Computed values

We ran PBE on CaN2 (I4/mmm) (remark: doubtful: it includes the strain energy of another functional's geometry) and found that its heat of formation is -0.5 eV/atom.
We ran PET-OMAD-S (machine-learned potential) on a nanosheet of BiScSb2Se2Te4 and found that its heat of formation is -0.5 eV/atom.